Calculated properties

DFT-HSE06 run on ScGa2PO7 (space group Cm) (remark: doubtful: it includes the strain energy of another functional's geometry) finished: excess enthalpy over a mechanical mixture of R3m Ga3PO7 and R3m Sc3PO7 = -5.833 meV per atom